When Na2S (Fm-3m) is measured, the formation enthalpy is -364.8 kJ/mol (298 K). We ran r²SCAN+rVV10 on antifluorite sodium sulfide in Fm-3m and found that its E_f is -1.29 eV per atom. When ordered Cs0.5K0.5OH in P2_1 is calculated with r²SCAN+rVV10, the volumetric mass density is 3.61 g/cm^3, the decomposition energy (negative if stable) is 17 meV per atom and the atomisation energy per atom is 3.47 eV per atom. When the (101) surface of Zn2Si2AsP3 in C2 is calculated with DFT-r2SCAN, the surface energy γ is 0.95 J m⁻². We ran r²SCAN+U on VZrO4 in P2/c and found that its largest local moment is 0.77 Bohr magnetons, its spontaneous magnetization is 0.00 T and its energy gain of the FM state over the most stable alternative spin configuration is -1 meV per magnetic atom. When Ni4YP2 in P4_2/mnm is calculated with PBEsol+DMFT at 600 K with a fixed double counting, paramagnetic, the band gap of the paramagnetic state from DMFT is 0.0 eV, the DFT+DMFT mass enhancement factor is 1.36, the DMFT electronic specific heat coefficient per formula unit is 13.6 mJ/(mol K²), the largest single-axis instantaneous local moment from dynamical mean-field theory is 1.01 Bohr magnetons and the largest dynamically screened local magnetic moment along a single axis in the paramagnetic phase (DMFT) is 0.08 Bohr magnetons. We ran DFT-r2SCAN on IrRuCa2O6 in P2_1/c and found that its volumetric mass density is 6.85 g/cm^3, its decomposition energy (negative if stable) is 13 meV per atom, its atomisation energy per atom is 5.44 eV per atom and its total density of states (TDOS) at EF is 0.05 per eV per atom. We ran r²SCAN+rVV10 on the (101) surface of LaAg2Bi2 in P4/nmm and found that its vacuum work function is 3.62 eV. When ZrPtSn in F-43m is calculated with the RPA on a second structure type (on r²SCAN's orbitals), the relative energy ΔE of the PbFCl structure type (RPA) is 338 meV per atom and the absolute RPA energy difference relative to the PbFCl-type structure is 338 meV per atom.